DFT results

Ta at the Σ11 (332)[1-10] symmetric tilt grain boundary in bcc Mo (substituting for Mo 1.9 Å from the boundary plane, one solute atom per 0.93 nm²) was studied in r²SCAN (remark: this method missed its lab check), where its solute binding energy relative to a substitutional site in bulk Mo, negative if bound equals 0.33 eV.